Calculations on orthorhombic ordered TaMo1.5W1.5 (Pmmm, no. 47) (superlattice with 1/1 periodicity) with AM05 yield a DOS within ~0.4 eV of EF of 0.439 states/eV per atom.
Calculations on trigonal Fe3Ni3C2 (P312, no. 149) (superlattice with 2/2 periodicity) with DFT (PBEsol) yield a DOS within ~0.4 eV of EF of 0.838 states/eV per atom and a spin polarisation near the Fermi level of -23.88 %.